Relaxed structures from a DFT study of a free-standing (010) film of 4 cation layers cut from antipolar orthorhombic (Pbca) Hf0.5Zr0.5O2; indexed on a 10.0 × 5.2 × 5.1 Å cell, Hf and Zr in alternate planes, bare

They can include metastable forms, forms that only their symmetry keeps from distorting, and reference structures, such as a clean host or a free molecule. Many lattices were held, and may come from another functional. Learned potentials proposed many of the starting structures, and made any amorphous part.

A film (8 Hf, 32 O and 8 Zr atoms), relaxed in r2SCAN+rVV10:
48
Lattice="5.0634 0 0 0 10.0227 0 0 0 23.8" pbc="T T F"
O 4.926 0.011 6.989
O 2.351 2.464 6.99
O 4.926 5.022 6.989
O 2.351 7.475 6.99
Zr 3.638 3.745 7.872
Zr 3.638 8.756 7.873
Hf 1.106 1.238 7.993
Hf 1.106 6.25 7.993
O 4.878 2.519 8.87
O 2.395 4.966 8.87
O 4.878 7.531 8.87
O 2.395 9.978 8.87
O 4.964 0.034 9.616
O 2.309 2.44 9.617
O 4.964 5.046 9.617
O 2.31 7.451 9.617
Zr 3.639 1.24 10.584
Hf 1.107 3.746 10.58
Zr 3.639 6.252 10.584
Hf 1.107 8.757 10.58
O 4.907 2.509 11.567
O 2.378 4.974 11.566
O 4.907 7.52 11.567
O 2.379 9.985 11.566
O 4.905 0.002 12.233
O 2.38 2.466 12.233
O 4.904 5.014 12.234
O 2.38 7.478 12.233
Hf 1.11 1.237 13.218
Zr 3.641 3.743 13.217
Hf 1.11 6.249 13.218
Zr 3.641 8.755 13.217
O 4.956 2.527 14.183
O 2.299 4.931 14.181
O 4.956 7.538 14.183
O 2.299 9.943 14.181
O 2.386 2.445 14.929
O 4.866 5.009 14.931
O 2.386 7.456 14.929
O 4.866 10.021 14.931
Hf 1.099 3.731 15.806
Hf 1.099 8.743 15.805
Zr 3.631 1.227 15.928
Zr 3.631 6.238 15.928
O 4.919 2.504 16.811
O 2.344 4.956 16.809
O 4.919 7.516 16.811
O 2.344 9.967 16.809
